Computed values

formula  symmetry  case  theory  remark  calculated band gap [eV]
HfTaMn2  Cmmm  -  DFT (r2SCAN)  -  0.0
BaPbAu2As2  No. 164  (11-20) in-plane biaxial strain of -0.8%  DFT (PBEsol)  -  0.0
ordered Hg0.5Zn0.5O  No. 166  (10-10)-plane biaxial strain: -2.4%, cell clamped out of plane  WC  -  0.9
LiH  No. 225  -  DFT (PBEsol)  -  2.7
In4AlN3As2  No. 8  ε_[010] = +1%, uniaxial  r2SCAN+D3(BJ)  -  0.0
Ge5SnS5Te  No. 156  -  HSE12s  -  0.0
SrAg2Pb2  No. 129  in the SrAg2Sn2 lattice  HSEsol  -  0.0
ordered CdPbSe1.5Te0.5  No. 156  -  PBE0  -  2.0
CaZrN2  No. 166  -  hybrid DFT (HSE06)  -  1.4
Be8CoIrAl2  No. 115  under 3 GPa pressure  sX-LDA  doubtful: the run may have ended in a false, metastable or unconverged electronic or spin state  0.0
AuCu5Sn6  P-3m1  -  DFT (r2SCAN)  -  0.0
SrPbHf2O6  Imm2  -  PBE0  -  5.4